First-principles data

r²SCAN+rVV10 predicts that a parallel bilayer of CdI2-type ZnBr2 on GaSe with its upper layer shifted 5/6 of the cell's long diagonal from AbbA AbC stacking (sites lettered from the bottom, anions in capitals, strained to a common lattice, AbbA BcA is at 1/3) (remark: not checked against measurements) has a ΔE$_{stack}$ (reference: AbbA BcA) of 36.79 meV per unit cell, a vdW gap d$_{vdW}$ (atomic plane to atomic plane) of 3.651 angstrom and an electrostatic potential of the top vacuum region relative to the bottom one of 48.4 mV.